First-principles data

| compound | space group | case | theory | remark | result | observed |
|---|---|---|---|---|---|---|
| the gas-phase dissociative electron attachment e⁻ + GaCl(AsH3) → Ga(AsH3) + Cl⁻ | - | - | B2GP-PLYP-D3(BJ)//ωB97X-D3(BJ) | not checked against measurements | minimum energy thermochemically required for the reaction at 0 K 1.18 eV | - |
| polar o-phase (Pca21) Hf₀.₅Zr₀.₅O₂ (001) film with 6 layers of metal ions and vacuum on both sides | - | polar axis c, Hf and Zr in alternate planes, with 1 × (O added as a peroxide) on each face per 26 Å² cell, faces named by its polarization as cut | one-shot HSE06 on r2SCAN+rVV10 orbitals and geometries | not checked against measurements; the film left that phase as it relaxed, and what it became depends on the search; rough, as the bare film leaves this phase | reaction energy per O added to the bare film as a peroxide from O₂ (negative if favourable) 0.134 eV | - |
| the reaction SiHN(CH3)2* → SiN(CH3)2* + H* on Si-terminated PtSi(011) (axes b < a < c) | - | - | rev-vdW-DF2 | - | silicon-hydrogen distance in the activated complex (bond being broken) 2.37 Å; modulus of the imaginary harmonic frequency of the transition structure on a rigid slab 118 cm⁻¹; net QTAIM charge on the adsorbate in the transition state -0.44 e; E_ZPE(TS) − E_ZPE(IS) -0.06 eV | - |
| gaseous Ir(MeCp)(chd)⁺ | - | doublet, cation of: (1,3-cyclohexadiene)(methylcyclopentadienyl)iridium | ωB97X-D3(BJ) | - | energy of zero-point vibrations 6.544 eV | - |
| amorphous In-Ga-Zn oxide (In:Ga:Zn = 4:2:3) | - | O atom (bonded to 3 In and 1 Zn at 1.98 to 2.19 Å), defect-free, quenched sample 4 | HSE06 on r2SCAN geometries | such values missed their lab check; a learned potential made the glass | oxygen-17 quadrupolar coupling C_Q -2.95 MHz | - |
| 5-fold site on the ScF₃(100) surface | - | top Sc atom (originally bonded to 5 F) carrying 1 Br (the surface has 1 F fewer), surface unit cell of 1.62 nm² | r2SCAN+rVV10 | - | QTAIM charge of the Sc atom 2.25 e; displacement of the Sc atom away from the surface 0.01 Å; minimum Sc-surface bond length 1.98 Å; number of bonds still linking the Sc atom to the surface 5 | - |
| dissociative electron capture by LiF to give Li + F⁻ in the gas phase | - | - | CCSD(T)//ωB97X-D3(BJ) | not checked against measurements | minimum energy thermochemically required for the reaction at 0 K 2.56 eV | - |
| gas-phase dissociative ionization e⁻ + AlMe2(iPr) → AlMe2⁺ + iPr + 2 e⁻ | - | - | B2GP-PLYP-D3(BJ)//ωB97X-D3(BJ) | not checked against measurements | minimum energy thermochemically required for the reaction at 0 K 9.10 eV | - |
| Hf(NMe2)4 adsorbed on amorphous HfO2 with 6.7 F per nm² | - | coverage 0.84 per nm², intact | ωB97M-V//r2SCAN+rVV10 | not checked against measurements; one small patch, and a learned potential made the glass; the surface is metastable, as it has a lower form | E_ads (negative for stable adsorption) -3.04 eV | - |
| non-crystalline InGaZnO₄ formed by cooling at 270 kelvin per picosecond | - | In atom (bonded to 5 O; to 6 O without the defect; 2.66 Å from the defect) at an O vacancy holding one H (charge -1; as H on metal; the missing O was bonded to 2 In, 1 Ga and 1 Zn; nearest metals In at 1.9 Å, Ga at 1.9 Å, Zn at 2.0 Å, In at 2.7 Å and Ga at 3.6 Å) | HSE06 on r2SCAN geometries | such values missed their lab check, which had only other elements; a learned potential made the glass; it may ionize in a larger cell; metals trap two of the electrons, and in HSE06 such forms are almost never as stable as charge +1 | ¹¹⁵In quadrupolar coupling constant C_Q -151 MHz | - |
| SiC (silicon carbide) | F-43m, #216 | Si-site C at the (111) ESF, in the q = 0 charge state | HSE06 on r2SCAN geometries | not checked against measurements | ΔE_seg (site adjacent to the fault plane, nearest position, negative = segregation favored) -0.009 eV; minimum segregation energy among sites near the fault, negative if attractive -0.020 eV | - |
| parallel-oriented WS₂ bilayer during a lateral shift of its top layer from AbA BcB to AbA CaC stacking | - | anion sites in capitals, lowest plane first, at a biaxial strain of -1% | LDA | not checked against measurements | shear domain wall energy (Frenkel-Kontorova model) 1.124 eV/nm; formation energy of a tensile domain wall within the FK model 1.776 eV/nm; width of a tensile domain wall in the Frenkel–Kontorova model 6.49 nm | - |
| gaseous SiH(OEt)2 | - | name: diethoxohydridosilicon | ωB97M-V//ωB97X-D3(BJ) | - | E(cation//cation) − E(cation//neutral) -1.43 eV; energy of the relaxed anion relative to the anion at the neutral geometry -0.89 eV | - |
| the reaction Mo((CH3)3CN)2(N(CH3)2)2* → Mo(CH3C(CH2)(CH3)N)((CH3)3CN)(N(CH3)2)2* + H* on Mo(110) precovered with 1.1 (CH3)3CN per nm² | - | 1.75 nm² cell | r2SCAN+rVV10//rev-vdW-DF2 | the same calculation in rev-vdW-DF2 missed its lab check on clean surfaces' barriers; an adsorbed state may be short-lived | barrier height from the adsorbed reactant to the transition state 0.86 eV | - |
| gaseous GeCl3(NEt2) | - | name: trichloro(diethylamino)germane | ωB97M-V//ωB97X-D3(BJ) | the ion is at best metastable | E(cation//cation) − E(cation//neutral) -0.63 eV | - |
| TiN (titanium mononitride) | Fm-3m, #225 | vacancy-mediated copper diffusion, Ti-site species + V_Ti pair, chemical-potential range cut off by elemental precipitation or spontaneous vacancies, stability against other compounds not imposed | RPBE on r2SCAN geometries | the same calculation in r2SCAN missed its lab check; diffusion in real samples may be far faster | Q with thermal equilibrium vacancies (Ti-rich limit) 4.41 eV; Q with thermal equilibrium vacancies (N-rich limit) 2.65 eV | - |
| Zn single atom + V_Se(top) in free-standing GaSe monolayer | - | adatom arriving from the upper side, at its relaxed position | r2SCAN+rVV10 | this method missed its lab check | height relative to the layer mid-plane (negative below) 4.54 Å | - |
| organosilicate glass (SiCOH) with CH3/Si = 1 (Si₂₂C₂₂O₃₃H₆₆ model) | - | one CH4 molecule, at the bottleneck of one simulation cell, centered 1.76 Å from the nearest atom of the unperturbed glass, shortest guest–host contact H···H 2.08 Å | rev-vdW-DF2 on r2SCAN+rVV10 geometries | not checked against measurements; the glass is a bond-switching model; the gas only turns or shifts at the saddle; a lower path may be missing; the top is approximate, as no saddle converged | gas permeation barrier, taken as the maximum insertion energy along the easiest path through the glass with respect to the free gas 0.61 eV; bottleneck energy of the easiest diffusion path through the glass, relative to the most stable site 0.84 eV | - |
| iPr-amd adsorbed on Ni/Si-terminated NiSi(111) | - | iPr-amd: N,N'-diisopropylacetamidinate | rev-vdW-DF2 | - | nearest surface Si distance from adsorbate C 2.01 Å; nearest surface Si distance from adsorbate N 1.75 Å; C–C bond length in the adsorbate 1.53 Å; maximum C-N bond length within the adsorbate 1.49 Å | - |
| In-Ga-Zn oxide (amorphous, 2:1:1 metal atomic ratio) | - | In atom (neighbours O at 2.06, 2.07, 2.09, 2.15 and 2.19 Å; nearest metal In at 3.08 Å; 4.14 Å from the defect) at an O vacancy holding one H (charge 0; as H on metal; the missing O was bonded to 1 In, 1 Ga and 1 Zn; nearest metals Zn at 2.0 Å, Ga at 2.2 Å, In at 2.2 Å, Ga at 3.0 Å and Zn at 3.5 Å) | HSE06 on r2SCAN geometries | not checked against measurements; a learned potential made the glass; the structure isn't a minimum in HSE06; it may ionize in a larger cell; this method's Ga and In couplings were 30 to 70% too small in two measured radicals; the isotropic part lacks core polarization; this form is never the stable one in HSE06 | isotropic hyperfine constant A_iso of ¹¹⁵In 67.8 MHz; smallest-magnitude principal value of the ¹¹⁵In hyperfine tensor 65.2 MHz; intermediate-magnitude principal value of the ¹¹⁵In hyperfine tensor 65.5 MHz; ¹¹⁵In hyperfine interaction along the principal axis of strongest coupling 72.7 MHz | - |
| monoclinic gallium(III) oxide | - | substitutional tungsten impurity at the gallium site, Ga sublattice position coordinated by 6 O atoms, mean separation 2.00 Å, total spin magnetization 0 μB (charge state +3), 1 μB (charge state +2) | HISS | such values missed their lab check | vertical emission energy for radiative capture of an electron by the defect in charge state +3 1.75 eV; optical ionization energy (vertical) for electron detrapping from charge +2 4.23 eV | - |
| reaction Mo((CH3)3CN)* → Mo(CH3C(CH2)(CH3)N)* + H* on Mo/N-terminated β-Mo2N(001) | - | - | r2SCAN+rVV10//rev-vdW-DF2 | this method puts whole depositions too far uphill; the program warned about an electronic state | reaction energy E_rxn, non-interacting separate adsorbates 0.05 eV | - |
| F_O in amorphous In-Ga-Zn-O (In:Ga:Zn = 1:3:6) | - | O site, original bond lengths 1.84 Å (Ga) and 1.99, 2.01, 2.07 Å (Zn) | HISS | a learned potential made the glass; not checked against measurements; one site in one model | reaction energy ΔE for V_O (charge 0) + ½F₂ → filled site (charge +1) with E_F at the conduction band minimum (negative if favourable) -4.59 eV; reaction energy ΔE for V_O (charge +2) + ½F₂ → filled site (charge +1) with E_F at the conduction band minimum (negative if favourable) -5.30 eV | - |
| MoCl₅/m-ZrO₂(-111) (clean surface) | - | molecular adsorption, coverage 0.75 nm⁻² | HSE06-D3//r2SCAN+rVV10 | not checked against measurements; at best metastable, as a reacted form is lower in r2SCAN+rVV10 | E_ads (negative for stable adsorption) -3.82 eV | - |
| free-standing α-Al₂O₃ in the corundum structure (R-3c, (11-20) slab, thickness = 10 cation layers) | - | indices based on a 4.8 × 4.8 × 13.0 Å unit cell, bare surfaces | r2SCAN+rVV10 | not checked against measurements | diagonal component of the surface stress tensor along the 5.12 Å cell edge (tension positive) 0.41 N/m; in-plane surface stress normal to the 5.12 Å lattice vector (positive = tensile) 3.22 N/m; absolute off-diagonal component of the surface stress tensor, with one axis along the 5.12 Å cell edge 1.26 N/m | - |
| the gas-phase dissociative electron attachment e⁻ + AlH(NEt2) → AlH + NEt2⁻ | - | - | r2SCAN-D4//ωB97X-D3(BJ) | not checked against measurements | minimum energy thermochemically required for the reaction at 0 K 1.97 eV | - |
| amorphous SiO2 with 4.1 OH per nm² | - | SnCl4 adsorbed, 1.45 nm² cell, gas at 10 Pa | transition-state theory on ωB97M-V//r2SCAN+rVV10 | not checked against measurements; one patch of a glass that a learned potential made; the slab has a lower form | log₁₀ of the equilibrium fractional surface coverage of the undissociated molecule at 250 °C, reactions excluded -6.0 | - |
| surface decomposition of C₂H₅* to C₂H₄* + H* on the Si termination of tetragonal-phase WSi₂(112) | - | - | rev-vdW-DF2 | this method missed its lab check | barrier height from the adsorbed reactant to the transition state 1.84 eV | - |
| Si(100)-(2×1), with one H on each dimer atom | - | band of the Si-H stretch of SiH bonded to three Si (2 modes per cell) at the reacting site before the step Si-H* + SiMe3Cl → Si-SiMe3* + HCl, 1.2 nm² cell | rev-vdW-DF2 | - | intensity-weighted harmonic frequency ΣI_iω_i/ΣI_i 2081 cm⁻¹ | - |
| Al (aluminum) | Fm-3m, #225 | (221) face, unreconstructed (111) vicinal | r2SCAN+rVV10 on rescaled PBEsol geometries | not checked against measurements | workfunction 4.2 eV | Al (α-Al, fcc, Fm-3m): work function = 4.28 eV |
| amorphous oxide of In and Zn in the atomic ratio 1:2 | - | O atom (bonded to 3 In and 1 Zn at 2.13 to 2.21 Å), melt-quench model no. 1, without defects | HSE06 on r2SCAN geometries | such values missed their lab check; a learned potential made the glass | oxygen-17 quadrupolar coupling C_Q 2.63 MHz | - |
| bare Ru(0001) | - | reaction Ru(EtCp)2 → C14H17Ru* + H* (by C-H scission; Ru(EtCp)2 = bis(ethylcyclopentadienyl)ruthenium) at a full inhibitor layer of methanesulfonic acid (bound by MeSO3H → CH3SO3* + ½ H2; 5.7 per nm²), 1.57 nm² cell, gas at 10 Pa | transition-state theory on r2SCAN+rVV10 | not checked against measurements; an inhibitor lifts off the surface, over an unknown barrier; assumes that the H is carried off; includes a rearrangement of the surface; the inhibitors move aside, over an unknown barrier; with estimated vibrations | log10(net TOF / s⁻¹) at 150 °C, without competing reactions -17.4; log10(net TOF / s⁻¹) at 250 °C, without competing reactions -14.4; log10(net TOF / s⁻¹) at 350 °C, without competing reactions -12.3 | - |